First-principles data

| crystal | case | functional | remark | net spin on the atom (in its Voronoi cell) [electrons] |
|---|---|---|---|---|
| Ge-I | P_{Ge}–Bi_{Ge} pair, at the measured lattice, charge +1, spin 1/2, about Cs symmetry, nucleus: Ge with 3 Ge at 2.42 to 2.44 Å and 1 Bi at 2.70 Å, 4.52 Å from the atom with the most spin, mean of 2 alike | r2SCAN on HSE06 geometries | this charge is never the stable one | 0.094 |